First-principles data

Compound & Symmetry & Case & Functional & Remark & Result \\
\hline
In3S4 & Fd-3m & - & rSCAN & doubtful: it includes the strain energy of another functional's geometry & heat of formation -0.7 eV per atom \\
Nb3ReSe8 & Cm & two-dimensional structure, 2 layers & HSEsol & - & largest single-site spin moment (m_max) 0.643 μ_B \\
LiSr2Fe2N3 & C2/c & neutral Fe_Sr center, 32-atom cell, from the pure elements & SOGGA & doubtful: it includes the strain energy of another functional's geometry & ΔEf 3.8 eV \\
Fr2PtH2 & I4/mmm & Rh_Pt center, 1 in 5 & DFT-r2SCAN & - & a-axis lattice constant 4.504 Å; c 13.67 Å; average distance from the dopant site to its 2 nearest neighbors 1.719 Å; change in average atomic volume -0.297 % \\
MgPtTe & F-43m & Se_Te center, 1 in 8 & DFT-r2SCAN & - & energy of substitution 0.3 eV \\
ordered In0.4Ga0.6As0.8Sb0.2 & Cm & neutral V_Ga center (next to 2 As and 2 Sb), 30-atom cell, from the pure elements & r2SCAN+rVV10 & doubtful & ΔEf 2.9 eV \\
Ti5IrGa2 & I4/mmm & - & MACE-MPA-0 (machine-learned potential) & - & cell volume per atom 16 Å^3/atom \\
Sc2Si3 & Fdd2 & (100) surface, 9.0 Å film & N12-SX & - & work function 3.4 eV \\